Simulation summary

TiWTaC$_3$ in #156 was studied in LDA, where its DOS within ~0.2 eV of E$_F$ equals 0.345 states/eV per atom.

FeCo$_7$ in #123 (+2.25% shear strain between [110] and [001]) was studied in GGA-PBE, where its DOS within ~0.2 eV of E$_F$ equals 1.077 states/eV per atom, its spin polarization ratio near the Fermi energy equals -70.47 %, its maximum site-projected spin moment equals 2.554 μ_B, its ΔE vs. the undeformed cell equals 2.200 meV per atom and its shear component of the stress tensor equals 2.836 GPa.